Calculated properties

EAM (force field) gives Mo (space group Im-3m) (-0.75% biaxial strain in the (001) plane) a strain energy Es of 2.768 meV atom⁻¹ and a half-trace of the in-plane stress tensor (compression negative) of -3.801 GPa.